formula; case; method; remark; binding energy (positive if bound) relative to a free CH3 radical (Fermi level at the VBM of Si) [eV]; binding energy (positive if bound) relative to a free CH3 radical (Fermi level at mid-gap of Si) [eV]; binding energy (positive if bound) relative to a free CH3 radical (Fermi level at the CBM of Si) [eV]
Si dangling bond (backed by two O and one Si) with added CH3 near the interface of SiO2 on Si(001) (model 2); within non-crystalline SiO2, 0.9 Å from interface no. 1; HSE; "one site in one model; the defect moves or rebonds away from this site; the site was built around H, so may be tight; a lower structure may be missing; its depth differs with its charge; not checked against measurements"; 1.68; 2.24; 2.80